DFT results

Task: estimate the GGA-PBE result for monoclinic HfCrO5 in Pm, no. 6 (remark: doubtful).
Answer: mean distance from the Cr site to its 6 nearest neighbours 1.878 Å

Q: What does GGA-PBE give for Ta2CrMoP4 in Pm (remark: doubtful)?
A: The mean distance from the Cr site to its 6 nearest neighbours is 2.454 Å.

Q: What does GGA-PBEsol give for monoclinic Ta2Nb2CrN5 in C2/m, no. 12?
A: The mean distance from the Cr site to its 6 nearest neighbours is 2.098 Å.

Q: What does GGA-PBEsol give for monoclinic NaCrO2 in C2/m, no. 12?
A: The mean distance from the Cr site to its 6 nearest neighbours is 2.003 Å.

Q: What does GGA-PBEsol give for monoclinic Ta5CrC6 in C2/m, no. 12?
A: The mean distance from the Cr site to its 6 nearest neighbours is 2.165 Å.

Task: estimate the GGA-PBEsol result for monoclinic ZrCrO5 in Pm, no. 6.
Answer: mean distance from the Cr site to its 6 nearest neighbours 1.855 Å

Q: What does GGA-PBEsol give for monoclinic CaCrCl5 in C2/c, no. 15?
A: The mean distance from the Cr site to its 6 nearest neighbours is 2.324 Å.